crystal  symmetry  system  lab value  theory  remark  result
KNbO3  P4mm  -  a = 3.997, c = 4.064 Å (tetragonal, phase above 224 C)  PBEsol  -  lattice parameter a 3.970 angstrom; c-axis length 4.067 angstrom
Ba1 Pt1 Zn1  P6$_3$/mmc, No. 194  Sr-on-Ba substitution (Sr$_\text{Ba}$), 1/8 substitution  -  r²SCAN  -  lattice parameter a 4.419 angstrom; c-axis length 9.137 angstrom; avg. dopant–NN distance (12 neighbors) 3.393 angstrom; volumetric strain based on volume per atom -1.209 %
AgVF6  P42/mcm  -  -  r²SCAN  -  lattice parameter a 4.790 angstrom; c-axis length 9.136 angstrom
Rh1 Sc1 Si3  Cmmm, No. 65  -  -  r²SCAN  -  lattice parameter a 3.928 angstrom; unit cell dimension b 21.52 angstrom; c-axis length 3.908 angstrom
Co5 Fe7 Ni1 Pd1  P4mm, No. 99  Ru-on-Co substitution (Ru$_\text{Co}$) (site 3 of 5), 10% Ru-doped  -  PBEsol  -  lattice parameter a 2.787 angstrom; c-axis length 20.71 angstrom; avg. dopant–NN distance (8 neighbors) 2.476 angstrom; volumetric strain based on volume per atom 1.551 %
ilmenite-type ZnSnO$_3$  R-3, No. 148  Zr-on-Zn substitution (Zr$_\text{Zn}$), 1/8 substitution  -  r²SCAN  -  lattice parameter a 5.350 angstrom; c-axis length 14.32 angstrom; avg. dopant–NN distance (6 neighbors) 2.108 angstrom; volumetric strain based on volume per atom 3.806 %
orthorhombic ZnSiN$_2$  -  Br-on-N substitution (Br$_\text{N}$) (site 1 of 2), 12.5% Br-doped  -  HSE06  -  lattice parameter a 5.315 angstrom; unit cell dimension b 6.425 angstrom; c-axis length 5.391 angstrom; volumetric strain based on volume per atom 11.19 %
Ag7 Au3 Sn1  P3m1, No. 156  -  -  r²SCAN  -  lattice parameter a 5.761 angstrom; c-axis length 7.198 angstrom
Ca3Au2Ga7  C2/m  Y substituting for Ca (16-fold site), 1 in 9  -  PBEsol  -  lattice parameter a 9.577 angstrom; unit cell dimension b 5.525 angstrom; c-axis length 9.271 angstrom; avg. dopant–NN distance (16 neighbors) 3.260 angstrom; volumetric strain based on volume per atom -0.624 %
Co4 Pd1 Sc5  P4/mmm, No. 123  -  -  r²SCAN  -  lattice parameter a 3.101 angstrom; c-axis length 16.07 angstrom; density ρ 6.089 g/cm³; ⟨d$_{NN}$⟩ 2.700 angstrom; minimum nearest-neighbour distance 2.679 angstrom
2H Cu$_3$Al martensite  -  Na-on-Al substitution (Na$_\text{Al}$), 25% Na-doped  -  r²SCAN  -  lattice parameter a 4.242 angstrom; unit cell dimension b 5.207 angstrom; c-axis length 4.495 angstrom; avg. dopant–NN distance (12 neighbors) 2.667 angstrom; volumetric strain based on volume per atom 3.069 %
C2 Ga1 Ni1 V4  P-6m2, No. 187  Si-on-Ga substitution (Si$_\text{Ga}$), 1/4 substitution  -  r²SCAN  -  lattice parameter a 2.884 angstrom; c-axis length 12.45 angstrom; avg. dopant–NN distance (12 neighbors) 2.761 angstrom; volumetric strain based on volume per atom -0.644 %
Al1 As2 Ga1 In1 N1  P1, No. 1  -  -  PBEsol  -  lattice parameter a 3.790 angstrom; unit cell dimension b 5.351 angstrom; c-axis length 6.628 angstrom; density ρ 5.285 g/cm³; ⟨d$_{NN}$⟩ 2.155 angstrom; average distance from Al to the nearest atom 1.873 angstrom
In3 N8 Sc3 Y2  P-4m2, No. 115  -  -  r²SCAN  -  lattice parameter a 4.676 angstrom; c-axis length 9.314 angstrom
NaHCN2  Pbcm  P substituting for N (4-fold site), 6.25% P  -  PBEsol  -  lattice parameter a 3.510 angstrom; c-axis length 6.589 angstrom; average distance from the impurity site to its closest neighbour 1.426 angstrom; volumetric strain based on volume per atom 4.742 %
O5 Sr1 Ti1 V1  C2/c, No. 15  Rb-on-Sr substitution (Rb$_\text{Sr}$), 1/4 substitution  -  r²SCAN  doubtful: the cells may differ in a second way, such as a distortion that only some of them made, so their differences needn't come from the stated change  lattice parameter a 6.927 angstrom; unit cell dimension b 9.281 angstrom; avg. dopant–NN distance (7 neighbors) 2.764 angstrom; volumetric strain based on volume per atom 3.034 %
Mo2 Nb1 V1  Fm-3m, No. 225  -  -  r²SCAN  -  lattice parameter a 6.282 angstrom
Mo3 Zn1  Pm-3n, No. 223  -  -  r²SCAN  -  lattice parameter a 4.929 angstrom
Ge13 Sn3  Cm, No. 8  Ga-on-Sn substitution (Ga$_\text{Sn}$) (site 1 of 3), 1/6 substitution  -  r²SCAN  -  lattice parameter a 14.19 angstrom; unit cell dimension b 8.245 angstrom; c-axis length 7.137 angstrom; avg. dopant–NN distance (4 neighbors) 2.481 angstrom; volumetric strain based on volume per atom -1.728 %
Au1 Ga1  Pnma, No. 62  Zn-on-Ga substitution (Zn$_\text{Ga}$), 1/16 substitution  -  r²SCAN  -  lattice parameter a 6.143 angstrom; unit cell dimension b 3.590 angstrom; c-axis length 6.397 angstrom; avg. dopant–NN distance (8 neighbors) 2.734 angstrom; volumetric strain based on volume per atom -0.609 %
S1 Se1 Zn2  Pm, No. 6  Br-on-S substitution (Br$_\text{S}$) (site 3 of 3), 1/6 substitution  -  r²SCAN  -  lattice parameter a 6.847 angstrom; unit cell dimension b 3.971 angstrom; c-axis length 9.686 angstrom; avg. dopant–NN distance (4 neighbors) 2.670 angstrom; volumetric strain based on volume per atom 4.017 %
Sb1 Sc1 Se2 Te1  P1, No. 1  -  -  rVV10  -  lattice parameter a 4.068 angstrom; unit cell dimension b 7.130 angstrom; c-axis length 10.11 angstrom
Fr3IrF6  Fm-3m  -  -  r²SCAN  -  lattice parameter a 9.707 angstrom
15R-SiC  -  Bi-on-Si substitution (Bi$_\text{Si}$) (site 3 of 5), 1/20 substitution  -  r²SCAN  -  lattice parameter a 3.112 angstrom; c-axis length 38.23 angstrom; avg. dopant–NN distance (4 neighbors) 2.160 angstrom; volumetric strain based on volume per atom 3.472 %